* SiGe2N4 [Fd-3m]: PBE+D3 (remark: doubtful: it includes the strain energy of another functional's geometry) E_mix (ref. Ge3N4 and Si3N4, both Fd-3m) 91.10 meV/atom
* Si5GeN8 [R-3m]: revPBE (remark: doubtful: it includes the strain energy of another functional's geometry) E_mix (ref. Ge3N4 and Si3N4, both Fd-3m) 39.51 meV/atom
* Si2GeN4 [Imma]: PBE+D2 (remark: doubtful: it includes the strain energy of another functional's geometry) E_mix (ref. Ge3N4 and Si3N4, both Fd-3m) 66.36 meV/atom